First-principles data

## Ti2Co2Zn (#127)
r²SCAN + spin-orbit coupling results
mL(Co) with spins along the c direction: 0.032 μB
local orbital moment on Co for spin quantisation along the a axis: 0.030 μB

## eta-TiNi3 (P63/mmc), electrons
r²SCAN + spin-orbit coupling results
remark: The undoped crystal's own electrons and holes change the coefficient by 10 μV/K or more up to 10²¹ per cm³ at 300 K, up to 10²¹ at 600 K and up to 10²¹ at 900 K, and the second set's often at heavier doping and lower temperature too. Those values, of which some even have their sign reversed, hang on the overlap, and on giving electrons and holes the same relaxation time
Seebeck coefficient S at T = 600 K and doping concentration 1e+20 cm⁻³: 1 μV K⁻¹

## Fe2Pt4Cu3 (#12)
r²SCAN + spin-orbit coupling results
magnetocrystalline anisotropy coefficient: 0.89 MJ/m³
E_MAE: 0.34 meV per magnetic atom
magnetocrystalline anisotropy field μ₀H_A: 3.0 T
magnetic hardness parameter: 1.43
upper limit of the energy product: 109 kJ/m³

## Y8Ir (#189), 193Ir Mössbauer parameters
r2SCAN results
Ir quadrupole splitting: 3.48 mm/s
principal component of the electric field gradient at the iridium site: 22.5 ×10²¹ V/m²
(Vxx − Vyy)/Vzz at the Ir site: 0.00

## La3PtAu2 (#71), 197Au Mössbauer parameters
r2SCAN results
Au quadrupole splitting: -1.05 mm/s
principal component of the electric field gradient at the gold site: -9.12 ×10²¹ V/m²
(Vxx − Vyy)/Vzz at the Au site: 0.72

## Bi2Ge2S5 (#164)
r²SCAN + spin-orbit coupling results
remark: The undoped crystal's own electrons and holes change the coefficient by 10 μV/K or more up to 10¹⁹ per cm³ at 600 K and up to 10²⁰ at 900 K, and the second set's often at heavier doping and lower temperature too. Those values hang on the gap, and on giving electrons and holes the same relaxation time. r2SCAN usually makes a gap too narrow. HSE06 gives these bands a gap of 0.62 eV
Seebeck coefficient α at 300 K without doping: 84 μV K⁻¹

## La2AuAl7 (#115), 197Au Mössbauer parameters
r2SCAN results
Au quadrupole splitting: -1.42 mm/s
principal component of the electric field gradient at the gold site: -13.4 ×10²¹ V/m²
(Vxx − Vyy)/Vzz at the Au site: 0.00

## chromium diboride deposited on aluminum nitride (000-1)
r2SCAN results
interface energy: 1.59 J m-2

## V4C3S (P63/mmc)
r²SCAN + spin-orbit coupling results
magnetocrystalline anisotropy coefficient: 0.0074 MJ/m³
E_MAE: 0.0019 meV per magnetic atom

## chalcopyrite CuBSe2 (I-42d)
GW (G0W0@r²SCAN) results
computed bandgap: 2.5 eV

## Dy3AlC (Pm-3m)
HSE06 results
electrical conductivity per relaxation time σ/τ of the undoped material at 300 K: 15 ×10¹⁸ per Ω m s
electrical conductivity per relaxation time σ/τ of the undoped material at 600 K: 18 ×10¹⁸ per Ω m s
electrical conductivity per relaxation time σ/τ of the undoped material at 900 K: 23 ×10¹⁸ per Ω m s

## FeNi3 (111) (Pm-3m)/tantalum nitride (10-10) (P-62m) interface
r²SCAN+rVV10 results
ideal work of separation: 3.69 J m-2
minimum distance across the interface d_min: 2.04 Å
contact potential difference: 0.41 eV